{"compound": "dissociation of gaseous WO(OH) into WO and OH", "method": "r2SCAN-D4//ωB97X-D3(BJ)", "remark": "not checked against measurements; a ground state's spin is unsure", "BDE at 0 K [eV]": 5.24}
{"compound": "a-In–Ga–Zn–O with cation ratio In:Ga:Zn = 1:3:2", "system": "O atom (neighbours Ga at 1.85 Å (which has 4 O), Ga at 1.96 Å (5 O), In at 2.17 Å (4 O); 3.23 Å from the defect) at an O vacancy (charge +1; the missing O was bonded to 2 In and 2 Zn; nearest metals In at 2.0 Å, Zn at 2.1 Å, Zn at 2.3 Å, In at 2.8 Å and Zn at 3.2 Å)", "method": "DFT-r2SCAN", "remark": "a learned potential made the glass; this form is never the stable one in HSE06", "s-orbital spin population in the atom's PAW sphere [electrons]": 0.007, "p-orbital spin population in the atom's PAW sphere [electrons]": 0.083}
{"compound": "dissociation step *CH₃C(CH)CH → *CH₃CCH + *CH on the (110) facet of Mo", "method": "harmonic transition-state theory on r2SCAN+rVV10//rev-vdW-DF2", "remark": "the same calculation in rev-vdW-DF2 missed its lab check on barriers", "lg(k_fwd/s⁻¹) at 200 °C": 10.6, "lg(k_fwd/s⁻¹) at 300 °C": 11.0, "lg(k_fwd/s⁻¹) at 400 °C": 11.3, "log10 of the reverse rate constant in s⁻¹ at 300 °C, per site at unit coverages": -0.9}
{"compound": "gas-phase ion-pair formation e⁻ + AlMe(SH) → Al(SH)⁺ + CH3⁻ + e⁻", "method": "CCSD(T)//ωB97X-D3(BJ)", "remark": "not checked against measurements", "0 K thermochemical threshold energy [eV]": 10.21}
{"compound": "the asymmetric 21.8° grain boundary (1 -5 3)/(1 -17 5) (Σ21) in fcc Rh", "method": "RPBE", "remark": "not checked against measurements", "E_GB [J m-2]": 1.25}
{"compound": "MoF₂(ads) on Mo₅Si₃(110) with Si termination", "method": "optB88-vdW//rev-vdW-DF2", "remark": "the same calculation in rev-vdW-DF2 missed its lab check", "formation energy referenced to solid Mo and gas-phase HF and H₂ [eV]": -1.27}
{"compound": "4H-SiC", "system": "interstitial N next to F replacing C (Nᵢ–F_C), 4H polytype, charge +1, spin 1/2, on the hexagonal site of C, about Cs symmetry, nucleus: Si with 4 C at 1.88 to 1.90 Å, 3.02 Å from the atom with the most spin, mean of 2 alike", "method": "DFT-HSE06", "remark": "a lower, rearranged state exists; the isotropic part lacks core polarization", "isotropic part of the ²⁹Si hyperfine tensor [MHz]": -2.68, "anisotropic HF interaction constant b for ²⁹Si (defined by A∥ = a + 2b) [MHz]": -0.89}
{"compound": "borophosphosilicate glass (Si₂₈B₆P₄O₇₅, B:P:Si = 3:2:14)", "system": "reaction B-O + H2 → B-H + H-O of one molecule with one B-O bond, at one 1.35 Å bond picked as typical, with the attacked B bonded to 3 O, and the leaving O to 1 B and 1 Si at an angle of 149° to the bond", "method": "r2SCAN+rVV10", "remark": "the glass is a bond-switching model; the attacked bond doesn't fully break", "ZPE of the transition state minus that of the free gas and the empty glass [eV]": 0.14, "reaction-energy zero-point correction ΔZPE (free gas and pristine glass as reference) [eV]": 0.27}
{"compound": "parallel-stacked 3-layer MoSe₂ with an AbA BcB AbA sequence", "system": "sites lettered from the bottom, anions in capitals, in an applied vertical field D/ε0, positive upward, atoms held fixed", "method": "DFT (LDA)", "remark": "not checked against measurements", "computed band gap E_g under a -2 V/nm external electric field [eV]": 0.871, "computed band gap E_g under a -1 V/nm external electric field [eV]": 0.916, "computed band gap E_g under a -0.4 V/nm external electric field [eV]": 0.928, "computed band gap E_g under a 0 V/nm external electric field [eV]": 0.931, "computed band gap E_g under a 0.4 V/nm external electric field [eV]": 0.928, "computed band gap E_g under a 1 V/nm external electric field [eV]": 0.916}
{"compound": "gas-phase reaction Si(vinyl)Cl3 → SiCl3 + vinyl", "method": "a collision-limit estimate on CCSD(T)//PBE0-D3(BJ)", "remark": "not checked against measurements", "maximum possible log10 k∞ at 200 °C, k∞ in s⁻¹": -27.2, "maximum possible log10 k∞ at 300 °C, k∞ in s⁻¹": -19.1, "maximum possible log10 k∞ at 400 °C, k∞ in s⁻¹": -13.4}
{"compound": "cubic SrTiO3", "space_group": "Pm-3m", "system": "Zn on Sr's site", "method": "DFT-HSE06", "minimum stable charge q_min [e]": 0.00}
{"compound": "one Na atom on free-standing monolayer 1H-MoSe2 with two neighbouring empty Se columns", "system": "where it lands", "method": "r2SCAN+rVV10", "Bader charge on the Na atom [e]": 0.89, "Hirshfeld atomic spin moment, Na [μ_B]": 0.00, "total magnetisation [μ_B]": 1, "shortest Na-Se distance [Å]": 2.88, "shortest Na-Mo distance [Å]": 3.26}